Formula	Case	Functional	Remark	Result
4H-SiC(0001), with one OH on each top Si atom	ordered monolayer of the aminosilane C10H12F5NSi (O-H* + R-SiMe2(NMe2) → O-SiMe2R* + HNMe2, R = pentafluorophenyl), 2.44 molecules per nm², 1 per cell	r²SCAN+rVV10 on rev-vdW-DF2 geometries	this kind of calculation missed its lab check; on the hexagonally stacked one of this polytype's two terraces; such changes were mostly too negative; the uncoated slab has two close forms, which differ in work function	surface-dipole contribution to the work function change on coating (vacuum-level step, no band bending) 0.80 eV
(110) face of bare tungsten	ordered monolayer of the carboxylic acid C7H5F9O2 (R-COOH → RCOO* + ½ H2, R = 1H,1H,2H,2H-perfluorohexyl), 2.83 molecules per nm², 1 per cell	optB88-vdW on rev-vdW-DF2 geometries	this kind of calculation missed its lab check; such changes were mostly too negative; noisy by about 0.05 eV; a carboxylate has bent over, and binds through its carbon too	ΔWF upon coating 0.05 eV
pristine RuAl(110)	ordered monolayer of the phosphonic acid C6H7O3P (R-PO(OH)2 → RPO3* + H2, R = phenyl), 3.99 molecules per nm², 2 per cell	rev-vdW-DF2	this kind of calculation missed its lab check; r2SCAN+rVV10's magnetism here may be an artefact; such changes were mostly too negative	ΔWF upon coating -1.40 eV
H-capped Ge(111) (every first-layer Ge bearing a single H)	ordered monolayer of the alkyne C20H38 (Ge-H* + R-C≡CH → Ge-CH=CHR*, R = octadecyl), 4.81 molecules per nm², 2 per cell	optB88-vdW on rev-vdW-DF2 geometries	this kind of calculation missed its lab check; such changes were mostly too negative	surface-dipole contribution to the work function change on coating (vacuum-level step, no band bending) -1.09 eV
bare tetragonal SrTiO3(001), TiO2-ended	ordered monolayer of the phosphonic acid C12H27O3P (R-PO(OH)2 → RPO3H* + H*, R = dodecyl, H* on a surface anion), 4.95 molecules per nm², 3 per cell	optB88-vdW on rev-vdW-DF2 geometries	this kind of calculation missed its lab check; such changes were mostly too negative; a proton has passed between the heads, so the equation gives their average form	surface-dipole contribution to the work function change on coating (vacuum-level step, no band bending) -0.76 eV
clean rutile SnO2(110)	ordered monolayer of the carboxylic acid C13H10O2 (R-COOH → RCOO* + H*, R = biphenyl-4-yl, H* on a surface anion), 2.33 molecules per nm², 1 per cell	BEEF-vdW on rev-vdW-DF2 geometries	this kind of calculation missed its lab check; sensitive to the slab's thickness; such changes were mostly too negative	surface-dipole contribution to the work function change on coating (vacuum-level step, no band bending) -1.94 eV
(0001) face of bare cobalt	ordered monolayer of the alkyne C12H5F17 (R-C≡CH → RCC* + ½ H2, R = 1H,1H,2H,2H-perfluorodecyl), 2.72 molecules per nm², 1 per cell	BEEF-vdW on rev-vdW-DF2 geometries	this kind of calculation missed its lab check; such changes were mostly too negative	ΔWF upon coating 0.48 eV
pristine TiN(100)	ordered monolayer of the alkyne C8H6 (R-C≡CH → RCC* + ½ H2, R = phenyl), 3.74 molecules per nm², 1 per cell	BEEF-vdW on rev-vdW-DF2 geometries	this kind of calculation missed its lab check; such changes were mostly too negative	ΔWF upon coating 1.15 eV